short-circuited RuAl(110)/Hf₀.₅Zr₀.₅O₂(001)/RuAl(110) capacitor with a ferroelectric Pca2_1 film, 8-cation-plane ordered film, CsCl-type RuAl strained to the film lattice, abrupt single-domain model, cubic fluorite as the zero of polarization, 1/2 N added for every outermost cation at the top interface, P directed toward it
functional: RPBE on r2SCAN+rVV10 geometries
remark: not checked against measurements
Φn(top interface) − Φn(stoichiometric top interface): -0.27 eV